Computed values

1. orthorhombic Ba2ZnBi2 in Ibam, No. 72, H(i), under the most favorable growth conditions for the defect: r2SCAN+rVV10 with HSE06 band edges (remark: further charges may be stable) defect formation energy at the valence band maximum (q = +1) 1.34 eV, defect formation energy at the valence band maximum (q = -1) 1.41 eV
2. rhombohedral lanthanum aluminum oxide, interstitial F (F(i)) diffusion, q=-1: HSE06 (remark: this method missed its lab check) migration energy for three-dimensional diffusion 0.73 eV
3. monoclinic BaAgScSe3 in P2_1/m, No. 11, Ag(Ba), under the most favorable growth conditions for the defect: r2SCAN+rVV10 with HSE06 band edges defect formation energy at the valence band maximum (q = 0) 1.15 eV, defect formation energy at the valence band maximum (q = -1) 1.18 eV
4. rhombohedral ScSiSe3 in R-3, No. 148, V(Sc): r2SCAN+rVV10 with HSE06 band edges transition level ε(2-/3-) measured from the VBM 1.13 eV, transition level ε(2-/3-) measured down from the CBM 0.90 eV
5. triclinic Ag2W2O7 (silver ditungstate) in P-1, No. 2, (100) facet, top layer O, then O and O: r2SCAN specific surface energy 0.48 J/m²
6. TlCuThSe3 in Cmcm, Se vacancy, site 8f at 0 0.37 0.57, in the growth that favours it most: r2SCAN+rVV10 with HSE06 band edges (remark: further charges may be stable) E_form (EF at midgap) 2.93 eV
7. rhombohedral LiSbS2 in R-3, No. 148, (4-1-32) facet, top layer half a layer of Li6Sb6S10, then S: r2SCAN vertical relaxation of surface antimony (negative towards the centre of the slab) -0.02 angstrom
8. monoclinic CaGa4O7 in C2/c, No. 15, (100) facet, top layer O, then Ga: r2SCAN occupied surface-state energy relative to the VBM 0.54 eV, depth of empty surface states below the conduction band minimum 0.34 eV, mean tensile surface stress (τ11 + τ22)/2 -0.1 N/m